Pd2SnS6 (C2/m); LDA; optical absorption threshold at 10 per micron: 1.018 eV; reflectivity at 589 nm: 52.90 %; 589 nm refractive index: 3.823; imaginary part of the refractive index at 589 nm: 3.035; 193 nm refractive index: 1.845; imaginary part of the refractive index at 193 nm: 1.522
PdNiGe2 (P21/m), at 3 GPa; LDA; calculated bandgap: 0.0 eV
monoclinic C14H24Si2 (No. 12), at 1 GPa; HSE06+D3 (remark: doubtful); electron band mass: 2.12 m_0
rhombohedral TaNb5N6 (tantalum niobium nitride) (No. 146); PET-OMat-S (machine-learned potential); atomic volume: 13 A^3/atom
ordered SnS0.5Se0.5, sheet, strained +1.5% along both in-plane axes; PBE0@PBE; calculated bandgap: 2.0 eV
orthorhombic Sr2CaSe3 (strontium calcium selenide) (No. 63), under +2.25% shear between [001] and [010]; r²SCAN; harmonic average of the effective mass of holes over crystal directions: 0.403 m_0; ΔE vs. the undeformed cell: 1.066 meV per atom; shear stress τ: 0.510 GPa
tetragonal V2ZnO4, (001) biaxial strain, ε = +1%; PBEsol; net magnetization: 0.0 μB per atom
orthorhombic MnW5 intermetallic (No. 65), FM state; r²SCAN; electronic DOS in a window of about ±0.4 eV centered on the Fermi energy: 0.601 states/eV per atom; spin polarisation in the vicinity of the Fermi level: 35.63 %; largest local magnetic moment (spin contribution): 2.688 μB